Calculations on orthorhombic TaTcSi [Pnma] with GGA-PBE yield a net magnetization of 0.00 μB per atom.

With GGA-PBE, we obtain for tetragonal GdMgAu₂ [P4/mmm] a net magnetization of 0.00 μB per atom.